- Hf(OH)3-NHHf(OH)3 + HF reaction in water (Hf–N cleavage, cluster model of an oxidized Hf nitride surface), microsolvated by 3 extra waters, 1 mol/L etchant, metal binds the entering ligand first: ωB97M-V/SMD//B3LYP-D4 (remark: this method missed its lab check; no saddle was found, so a constrained structure stands in for it; includes the metal's uptake of water; the metal may hold too few waters; forms with a further bridge, which can be much lower, were left out) electronic energy of TS2 (Hf-N bond cleavage) relative to the separated reactants -211.8 kJ/mol
- C49-TiSi2, r2SCAN cell and atomic positions, with b > c > a: PBEsol + Boltzmann transport with a constant mean free path (remark: the same calculation in r2SCAN missed its lab check; so anisotropic that a polycrystal's value can lie far from the mean) 1/(e·abs(mean RH)) at 295 K 1.94 ×10²² cm⁻³, Hall mobility μH at 295 K per nanometer of mean free path 1.43 cm2/V·s
- orthorhombic ScGe [Cmcm], r2SCAN cell and atomic positions, with b > a > c: LAK average Fermi velocity 5.42 ×10⁵ m/s
- GeSi3 [P-4m2], Re on Ge's site, an ordered alloy: HSE06 (remark: this method missed its lab check on levels) zero-phonon transition energy for electron capture by the q = 0 defect 0.59 eV, relaxation energy for electron capture in charge state 0 0.05 eV, Eem (radiative e⁻ capture, initial charge 0) 0.53 eV, spectral width of the emission at room temperature (e⁻ capture, initial q = 0) 0.12 eV
- interstitial oxygen in amorphous InGaZnO4, at a site where it rests at charge 0 as a peroxide ion, with O bonded to Ga at 1.96 Å, Zn at 2.07 Å, In at 2.38 Å, and O bonded to Ga at 2.05 Å, Ga at 2.12 Å, In at 2.38 Å, Fermi level at the conduction band minimum, against ½O2: r2SCAN (remark: a learned potential made the glass; not checked against measurements, and a related check on crystals missed; a single hole may be bound too weakly; one site in one model; includes a lasting rearrangement of the glass) ΔEf (charge -1) -0.26 eV
- gas-phase dissociative ionization e⁻ + TiCl3(OSiMe3) → TiCl3 + OSiMe3⁺ (rearranged) + 2 e⁻: B2GP-PLYP-D3(BJ)//ωB97X-D3(BJ) (remark: not checked against measurements) thermodynamic threshold energy at 0 K 11.01 eV
- Cu2O(100) with bridging OH at an areal density of 5.6/nm², standing in for copper's native oxide, reaction [C6H6N]* + MoCl5 → Cl* + [C6H6N]MoCl4 at a full inhibitor layer of aniline (bound by aniline + OH* → C6H6N* + H2O; 4.2 per nm²), slab cell with a surface area of 1.43 nm²: r2SCAN+rVV10 (remark: not checked against measurements; a surface atom is drawn up, over an unknown barrier; other bonds change too) E(separated products) − E(separated reactants) 0.38 eV
- Si3N4(0001) (β phase, NH2: 6.0 nm⁻², NH: 6.0 nm⁻²), C atom (bonded to O and 2 C) of intact adsorbed hexafluoroacetylacetone (enol), at a coverage of 0.67/nm²: HSE06 ΔSCF on r2SCAN+rVV10 geometries (remark: not checked against measurements; at best metastable, as a reacted form is lower) BE(C 1s) minus that of C bonded to O and 2 C in H(hfac) gas with non-H neighbors at 1.23, 1.43 and 1.54 Å -4.39 eV